{"compound": "tetragonal Sr5Si3 (101)", "space_group": "I4/mcm, no. 140", "system": "outermost layer half a plane of Sr, subsurface Sr and Si", "method": "r²SCAN", "surface formation energy [J/m²]": 0.7}